[DFT-PBE] Ca2 Cu3 O6 Sr1 [P2/m, monoclinic], fluorine replacing oxygen (F_O) (site 1 of 2), 1-in-12 replacement: lattice parameter a = 5.562 Å, unit cell dimension b = 3.283 Å, c-axis lattice parameter = 8.862 Å, mean dopant–neighbour distance over the 2 closest atoms = 2.111 Å, volume change per atom = 1.278 %
[DFT (LDA)] ScAlO3 [R3c], (11-20) surface, 10.1 Å film: surface energy = 1.82 J m-2
[DFT-PBE] cubic diamond (C), substitutional silicon (Si_C), 1-in-54 replacement: lattice parameter a = 3.609 Å, mean dopant–neighbour distance over the 4 closest atoms = 1.732 Å, volume change per atom = 3.033 %
[DFT-PBE] Al1 Ga1 N2 [P3m1, trigonal], neutral gallium vacancy defect (Vac_Ga), 36-atom supercell: average outward displacement of the defect's nearest neighbors = 0.177 Å, largest displacement of a host atom = 0.196 Å
[r2SCAN+rVV10] Ga2 Nb1 O8 Sb1 [Cm, monoclinic], silicon replacing gallium (Si_Ga) (site 2 of 2), 1-in-8 replacement: computed maximum gap around the Fermi energy = 2.415 eV, computed electronic gap between occupied and empty levels = 0.000 eV
[DFT-PBEsol] Co1 Fe6 Mn1 [Amm2, orthorhombic], neutral cobalt on the iron site (Co_Fe) (site 4 of 4), 32-atom supercell: DOS within ~0.4 eV of EF = 1.045 states/eV per atom, spin polarization near the Fermi level = 27.41 %, net spin magnetization integrated over the cell = 64.91 Bohr magnetons, highest spin magnetic moment among all atomic sites = 2.332 Bohr magnetons
[DFT-PBE] Cl1 P1 Pb1 Sn1 [P2/m, monoclinic]: frequency of the highest optical mode at Γ in the computed cell = 248.9 cm⁻¹
[PET-OMat-S+D3(BJ) (machine-learned potential)] S1 Se5 Sn3 [R3, rhombohedral]: lowest q = 0 optical phonon frequency ν_opt (minus sign if imaginary) = 62.54 cm⁻¹